Simulation summary

Task: estimate the rev-vdW-DF2 result for the reaction HfI2* → HfI* + I* on Si-terminated HfSi(210) (axes b < c < a) (remark: this method puts whole depositions too far uphill).
Answer: reaction energy (each species adsorbed separately) 1.01 eV

Task: estimate the RPBE//rev-vdW-DF2 result for *CH3CH(CH3)NCHCH3 → *CH3CH(CH3)NCCH3 + *H on CoSi2(111) (Si-terminated) (remark: not checked against measurements).
Answer: reaction energy (each species adsorbed separately) -0.55 eV

Task: estimate the RPBE//rev-vdW-DF2 result for the bond scission of adsorbed Co(CH2CHCH2) that gives Co(CH2CHCH)* and H* on cobalt (0001) (remark: this method puts whole depositions too far uphill).
Answer: reaction energy (each species adsorbed separately) 0.14 eV

Task: estimate the rev-vdW-DF2 result for MoO((CH3)3CN)* → MoO* + (CH3)3CN* on the Mo(321) surface (remark: this method puts whole depositions too far uphill).
Answer: reaction energy (each species adsorbed separately) 0.03 eV

Task: estimate the r²SCAN+rVV10//rev-vdW-DF2 result for the bond scission of adsorbed HCOO that gives CO2* and H* on rhodium (111) (remark: not checked against measurements; the slab's lower magnetic state isn't used).
Answer: reaction energy (each species adsorbed separately) 0.25 eV

Task: estimate the r²SCAN+rVV10//rev-vdW-DF2 result for *AlH(CH3)2Br → *Al(CH3)2Br + *H on Al3Ta(110) (Al-terminated) (remark: this method puts whole depositions too far uphill).
Answer: reaction energy (each species adsorbed separately) -0.09 eV

Q: What does r²SCAN+rVV10//rev-vdW-DF2 give for the reaction H2O* + O* → 2 OH* on Si-terminated tetragonal MoSi2(112) (remark: not checked against measurements)?
A: The reaction energy (each species adsorbed separately) is -1.49 eV.

Q: What does rev-vdW-DF2 give for the reaction CH2CO* → CHCO* + H* on Ru(10-11) (remark: not checked against measurements)?
A: The reaction energy (each species adsorbed separately) is -0.23 eV.

Task: estimate the rev-vdW-DF2 on r²SCAN+rVV10 geometries result for the reaction Si-H + H2 → Si-H + H2 of one molecule with one Si-H bond in a-SiC:H (42 at.% H, Si40C44H60) (single 1.48 Å bond chosen as typical, d(Si–H) = 1.48 Å and d(Si–C) = 1.84, 1.88, 1.95 Å at the attacked Si, leaving H coordinated to 1 Si) (remark: the same calculation in r2SCAN+rVV10 missed its lab check on reaction energies; the glass is a bond-switching model; an exchange, so it measures only a rearrangement of the glass).
Answer: reaction energy (from the free gas and the empty glass, with the by-product removed to the gas, negative if favourable) 0.00 eV

Q: What does HSE06-D3(BJ)//r²SCAN+rVV10 give for the reaction SiCl4 → SiCl3* + Cl* on a-Al2O3 (7.2 OH/nm²) (simulation cell cross-section 1.11 nm²) (remark: not checked against measurements; a product has no bond to the surface, and might desorb; one patch of a glass that a learned potential made; other bonds change too; the slab has a lower form)?
A: The reaction energy (from the separated reactants to the adsorbed products, with the surface annealed) is -1.36 eV.

Q: What does rev-vdW-DF2 on r²SCAN+rVV10 geometries give for the reaction Ta-O + H2O → Ta-OH + H-O of one molecule with one Ta-O bond in Ta2O5 glass (minimum over the sampled bonds of this type) (remark: the same calculation in r2SCAN+rVV10 missed its lab check on reaction energies; a learned potential made the glass; the search is unsure in glasses with a metal; the attacked bond doesn't fully break)?
A: The reaction energy (from the free gas and the empty glass, negative if favourable) is -1.11 eV.

Q: What does RPBE//rev-vdW-DF2 give for the H-elimination step cyclo[CH2CH2CH2CHCH]* → cyclo[CH2CH2CHCHCH]* + H* on an Ni(111) slab (remark: not checked against measurements)?
A: The reaction energy (each species adsorbed separately) is 0.01 eV.